Computed values

* PdPb2 (space group I4/mcm): WC computed bandgap 0.00 eV; vs experiment: band gap 0 eV (C16, a metal, no gap)
* Ge4SSeTe2 (space group Pm): r2SCAN+rVV10 computed bandgap 0.56 eV